[rev-vdW-DF2] scission of surface-bound CHNH into surface-bound CH and NH on the Co/Si termination of CoSi(100): breaking C-N bond distance at the TS = 2.11 Å, modulus of the imaginary harmonic frequency of the transition structure on a rigid slab = 321 cm⁻¹, Bader charge on the adsorbate in the transition state (net) = -1.56 e, ZPE correction to Ea,fwd = -0.10 eV
[PBEsol ΔSCF on r2SCAN+rVV10 geometries] Mo(110) with half a monolayer of O adsorbed at three-fold hollows in a (2×1) pattern, Cl atom (in ClH2Si; bonded to Si) of reacted SiH2Cl2 (split into ClH2Si (on O) and Cl (on Mo)), coverage 0.89 × 10¹⁴ cm⁻² (remark: its lab check passed, but had no case like this; other products may be lower): Cl 2p3/2 XPS peak position on a Fermi-referenced binding-energy scale calibrated with one measured line = 199.98 eV